DFT results

Within CCSD(T)//ωB97X-D3(BJ), the gas-phase dissociative ionization e⁻ + SiHMe(OEt) → SiH(OEt) + CH3⁺ + 2 e⁻ (remark: not checked against measurements) is found to have a thermochemical threshold energy at 0 K of 12.00 eV.